Q: What does HSEsol give for tetragonal BeP2 (001) [P41212, tetragonal] (17.0 Å film)?
A: The calculated min. direct gap is 2.218 eV.

Task: estimate the sX-LDA result for tetragonal Ga5As4Sb (100) [I-4, tetragonal] (9.1 Å film).
Answer: calculated min. direct gap 1.288 eV

Q: What does MGGAC give for monoclinic InGaS2 (010) [C2/c, monoclinic] (11.9 Å film)?
A: The calculated min. direct gap is 0.423 eV.

Task: estimate the HSE06+D3(BJ) result for a 2D form of monoclinic AsP3 [Cm, monoclinic] (1 layer).
Answer: calculated min. direct gap 2.670 eV

Q: What does sX-LDA give for a 2D form of orthorhombic Ga2SeS [Pmn21, orthorhombic] (1 layer)?
A: The calculated min. direct gap is 2.716 eV.

Task: estimate the HSE06 result for the (100) surface of RaAg2SnSe4 [I222] (10.5 Å film) (remark: doubtful: the cells may differ in a second way, such as a distortion that only some of them made, so their differences needn't come from the stated change).
Answer: calculated min. direct gap 1.585 eV

Q: What does r2SCAN give for orthorhombic ScCuSnS3 (110) [Cmc21, orthorhombic] (7.2 Å film)?
A: The calculated min. direct gap is 1.633 eV.

Task: estimate the HSEsol result for orthorhombic LiSrBi (100) [Pnma, orthorhombic] (4.0 Å film) (remark: doubtful: the cells may differ in a second way, such as a distortion that only some of them made, so their differences needn't come from the stated change).
Answer: calculated min. direct gap 1.327 eV